Computed values

Sc2Ge2S5, S-site N (next to 6 Ge) in a sheet, N doping level: 5%
functional: DFT (PBE)
WF: 6.53 eV

Zr3TiSe8, two-dimensional (2D) nanosheet
functional: DFT (PBEsol)
WF: 5.33 eV

(110)-oriented cubic KIn3 surface in Fm-3m, #225, t_film = 10.7 Å
functional: DFT (PBE)
WF: 2.62 eV

(10-10)-oriented trigonal TiMoN2 surface in P-3m1, #164, t_film = 7.4 Å
functional: DFT (PBEsol)
WF: 4.45 eV

monoclinic TaSnS4 in P2/m, #10, two-dimensional (2D) nanosheet, 3 layers thick
functional: DFT (LDA)
WF: 5.81 eV

Zn, film with its surfaces parallel to the (10-10) planes, thickness: approx. 12 Å
functional: DFT (PBEsol)
WF: 4.39 eV

trigonal ScGe2SbSe5 in P3m1, #156, two-dimensional (2D) nanosheet, 2 layers thick
functional: DFT (LDA)
remark: doubtful
WF: 6.46 eV

RhCo, (100) film, about 8 Å thick ({0001} on the underlying hexagonal axes), with Ni for the outermost Co
functional: DFT (r2SCAN)
remark: doubtful
WF: 4.89 eV

(100)-oriented monoclinic W2Mo3 surface in C2/m, #12, t_film = 6.5 Å
functional: DFT (LDA)
WF: 4.44 eV

TiSi in Cmmm, (010) surface, 8.4 Å film
functional: DFT (PBEsol)
WF: 3.37 eV

fluorite-type LuH2 in Fm-3m, (110) surface, 3.5 Å film
functional: DFT (PBEsol)
WF: 2.61 eV

(110)-oriented tetragonal FeCoPtNi surface in P4mm, #99, t_film = 5.5 Å
functional: DFT (r2SCAN)
WF: 4.90 eV

MnCo in P-6m2, (11-20) surface, 3.7 Å film
functional: DFT (PBEsol)
remark: doubtful
WF: 4.67 eV

KHg2 in Imma, (110) surface, 10.8 Å film
functional: DFT (PBEsol)
WF: 2.83 eV

(010)-oriented monoclinic TiGeSi surface in C2/c, #15, t_film = 4.2 Å
functional: DFT (PBEsol)
WF: 4.57 eV

MoPI in P63mc, sheet, 1 layer
functional: PBE+D3(BJ)
remark: doubtful
WF: 4.83 eV

FeN, film with its surfaces parallel to the (110) planes, about 9 Å thick, with nickel in place of the outermost iron
functional: DFT (r2SCAN)
WF: 4.96 eV

(100)-oriented orthorhombic FeCoB2 surface in Pmn2_1, #31, t_film = 9.0 Å
functional: DFT (PBE)
WF: 5.04 eV

Ge2SSe3, two-dimensional (2D) nanosheet
functional: PBE+D3(BJ)
remark: doubtful
WF: 5.73 eV

GaAl4, film with its surfaces parallel to the (001) planes, t_film ≈ 12 Å, surface ∥ parent {311}_cubic
functional: optB88-vdW
WF: 4.25 eV

W5Mo in Cmmm, (010) surface, 9.0 Å film
functional: DFT (PBE)
WF: 4.86 eV

(100)-oriented CrB-type SrSi surface, t_film = 4.8 Å
functional: PBE+D3(BJ)
WF: 2.60 eV

NbWSe4 in C2/m, sheet, 1 layer
functional: rev-vdW-DF2
WF: 5.47 eV

(11-20)-oriented rhombohedral Ni2Al5 surface in R-3m, #166, t_film = 7.1 Å
functional: DFT (r2SCAN)
WF: 4.33 eV

VMo3 in Cmmm, (010) surface, 4.4 Å film
functional: DFT (PBE)
WF: 4.21 eV

(010)-oriented orthorhombic VW3 surface in Cmmm, #65, t_film = 11.1 Å
functional: DFT (r2SCAN)
WF: 4.86 eV

(100)-oriented orthorhombic Cu2CoO3 surface in Pmmn, #59, t_film = 5.7 Å
functional: DFT (PBE)
remark: not the ground state
WF: 5.85 eV

tetrataenite (NiFe), (110) face, t_film = 10.5 Å
functional: rVV10
WF: 4.90 eV

(110)-oriented body-centered cubic W surface, t_film = 4.5 Å
functional: RPBE
WF: 4.40 eV
expt.: work function 5.25 eV ((110) face, clean surface before Cs exposure)

(100)-oriented monoclinic Co2GeSi surface in P2_1, #4, t_film = 8.9 Å
functional: DFT (PBE)
WF: 4.49 eV

(110)-oriented monoclinic Ni3Sn2Bi2 surface in C2/m, #12, t_film = 11.6 Å
functional: DFT (PBEsol)
WF: 4.34 eV

Sn2Ge2H, two-dimensional (2D) nanosheet, Br substitution at the outermost H sites
functional: DFT (PBEsol)
WF: 5.67 eV